DFT results

Pd substituting for Ni (site 2 of 3) in Co3Pt2Ni3 (Pmmm) (16.7% Pd) was studied in r2SCAN, where its electronic density of states near the Fermi level (within about 0.4 eV) equals 0.827 states/eV per atom, its electron spin polarization in an energy window around EF equals -67.94 %, its total magnetic moment per cell equals 17.98 Bohr magnetons and its maximum atom-resolved spin moment equals 2.124 Bohr magnetons. Within r²SCAN+SOC, Si-site Ga (site 1 of 2) in ordered W0.5Mo0.5SiC2 (P3m1) (1 of 8 replaced) is found to have an electronic density of states near the Fermi level (within about 0.4 eV) of 0.381 states/eV per atom. Within r2SCAN, TaSiC2 (P3m1) (remark: doubtful) is found to have an electronic density of states near the Fermi level (within about 0.4 eV) of 0.165 states/eV per atom. Within r2SCAN, C15b MgCu4Sn is found to have an electronic density of states near the Fermi level (within about 0.4 eV) of 0.180 states/eV per atom. Se-site Bi in CdI2-type platinum(IV) selenide (1 of 18 replaced) was studied in LDA (remark: doubtful: the average over energy may be far from the value at the Fermi level itself, and can even change the other way), where its electronic density of states near the Fermi level (within about 0.4 eV) equals 0.277 states/eV per atom. Within r2SCAN, ordered W0.5Mo0.5Ru3 (P-6m2) is found to have an electronic density of states near the Fermi level (within about 0.4 eV) of 0.932 states/eV per atom. Within r2SCAN, HfZrTi4N6 (P-1) is found to have an electronic density of states near the Fermi level (within about 0.4 eV) of 0.377 states/eV per atom. Within PBEsol, LaNi2Ge2 (Fmmm) (remark: doubtful) is found to have an electronic density of states near the Fermi level (within about 0.4 eV) of 0.745 states/eV per atom. Within LDA (VWN), CaCu5-type LaCu5 (P6/mmm) is found to have an electronic density of states near the Fermi level (within about 0.4 eV) of 0.614 states/eV per atom. Within PBE, HfWC2 (P-6m2) is found to have an electronic density of states near the Fermi level (within about 0.4 eV) of 0.553 states/eV per atom. Within PBE+D3, P substituting for C in Si2CGe (P63mc) (1 in 8) is found to have an electronic density of states near the Fermi level (within about 0.4 eV) of 0.185 states/eV per atom. Nb-site Cr in NbP (niobium monophosphide) (P-6m2) (biaxial ε∥ = +1.5% on (0001), 25% Cr) was studied in MS2, where its electronic density of states near the Fermi level (within about 0.4 eV) equals 0.400 states/eV per atom. Al substituting for Pb in PbSi5 (P3m1) (1 in 4) was studied in PBE, where its electronic density of states near the Fermi level (within about 0.4 eV) equals 0.113 states/eV per atom. Within PBE, Ir substituting for Rh in B2 YRh (Pm-3m) (25% Ir) (remark: doubtful: the k-mesh, or the interpolation on it, may be too coarse) is found to have an electronic density of states near the Fermi level (within about 0.4 eV) of 0.481 states/eV per atom. FeNiP (P-62m) was studied in PBEsol, where its electronic density of states near the Fermi level (within about 0.4 eV) equals 0.625 states/eV per atom, its electron spin polarization in an energy window around EF equals -52.73 % and its maximum atom-resolved spin moment equals 1.269 Bohr magnetons. Within PBEsol, C-site P in HfC (hafnium(IV) carbide) (I4/mmm) (biaxial ε∥ = +1% on (001), 6.25% P) is found to have an electronic density of states near the Fermi level (within about 0.4 eV) of 0.155 states/eV per atom.